Q: What does r2SCAN+rVV10 give for initially bare Cu2O(111), after adsorbing 2.4 HCl per nm² (1.24 nm² cell) (remark: a rebuilt layer, which a real surface needn't reach; from a provisional projection)?
A: The initial-state average ICOHP of the back bonds to Cu left unbroken, for surface O that gains 1 added H neighbours is -3.26 eV and the post-modification mean ICOHP of surviving back bonds to Cu at surface O bonded to 1 added H is -2.39 eV.